DFT results

crystal	space group	theory	GH [GPa]	Hill-averaged Young's modulus [GPa]	C11 [GPa]	C12 [GPa]	C13 [GPa]	C33 [GPa]
trigonal CaMgS2O8	P-3m1	MACE-MPA-0 (machine-learned potential)	29.57	77.61	132.7	72.41	33.38	97.15